DFT results

compound  system  method  remark  result
HNMe2 adsorbed on Si(100)-(2×1), with one OH and one H on each dimer, and every OH on the same side of the row  adsorbed as the whole molecule, 0.85 per square nanometre  RPBE-D3//r²SCAN+rVV10  not checked against measurements  adsorption energy (negative if bound) -0.78 eV
bare Rh(111)  Cl atom (in Cl2Si; bonded to Si, and to Rh of the surface; one of 2 alike) of reacted Si2Cl6 (split into 2 × Cl2Si (on Rh) and 2 × Cl (on Rh)), coverage 1.01 per nm²  RPBE ΔSCF on r²SCAN+rVV10 geometries  its lab check passed, but had no case like this; other products may be lower  Cl 2p3/2 binding energy (referenced to the Fermi level, calibrated to one measured line) 198.80 eV
In-doped wurtzite AlN with In on 16.7% of cation sites  (0001) film, +1% biaxial strain, Al40In8N48 SQS cell, homogeneous polarization switching via the h-BN-like structure  r²SCAN+rVV10  -  average anion displacement relative to the cations 1.182 Å; path-averaged dynamical charge of the anion -3.00 e
unsupported (101) nanosheet comprising 5 cationic layers of t-ZrO2 (P42/nmc)  indices for (a, b, c) = (3.6, 3.6, 5.2) Å, 1 HCl(ads) per 45 Å² on each side  PBEsol on r²SCAN+rVV10 geometries  not checked against measurements; sensitive to the arrangement of H  size of the vacuum-level shift from one face to the other 0.01 eV